DFT results

TaNbN2 (P-3m1) by MS-B86bl -> average DOS within approximately ±0.2 eV of the Fermi level 0.259 states/eV per atom, average Fermi velocity 4.427 10⁵ m/s
Ir1 Ni1 Pt1 Si3 (#25), on the lattice of CoPtNiSi3 by r²SCAN -> average DOS within approximately ±0.2 eV of the Fermi level 0.447 states/eV per atom
Ta2Pd3Au4 (C2/m) by HISS+SOC -> average DOS within approximately ±0.2 eV of the Fermi level 0.296 states/eV per atom
SrPbBi2 (P4/mmm), on the lattice of SrGaBi2 by GGA-PBEsol -> average DOS within approximately ±0.2 eV of the Fermi level 0.608 states/eV per atom, average Fermi velocity 7.142 10⁵ m/s